monoclinic hafnia (space group No. 14), point defect $\mathrm{N_{i}}$, total magnetic moment 1 μB for q = -2 and 0 μB for q = -3; HSE06 + one-dimensional multiphonon theory (remark: one charge is never the lowest (negative U); the same atoms are lower as another defect; the carrier changes its orbital on the way; the host also self-traps holes; from an extrapolated curve; other routes probably dominate; such values missed their lab check badly, and real capture can be far faster); direct multiphonon hole capture cross-section at 300 K, charge state -3: 2.8e-18 cm²; direct multiphonon hole capture cross-section at 150 K, charge state -3: 9.7e-19 cm²; direct multiphonon hole capture cross-section at 450 K, charge state -3: 8.2e-18 cm²; hole capture coefficient C$_{p}$ at 300 K by direct multiphonon capture, initial charge state -3: 1.9e-11 cm³/s; local Arrhenius activation energy of the cross-section for capturing a hole at charge -3, near 300 K: 0.06 eV